DFT results

B3LYP-D4/C-PCM with no outer waters run on [Ti(C6H13NO3)(OH)2] in aqueous solution, distorted octahedral, singlet, ligand bound by 2 alcohol O, 1 alcohol OH and 1 amine N, protonated at coordinated alcohol O; ligand, in any protonation state: triethanolamine finished: length of the Ti–O bond to the ligand's alcohol group = 1.882 Å, bond length from Ti to the ligand's alcohol OH = 2.303 Å, Ti-N(amino) bond length = 2.327 Å, shortest bond distance r(Ti–OH) = 1.870 Å, longest Ti–OH bond length = 1.878 Å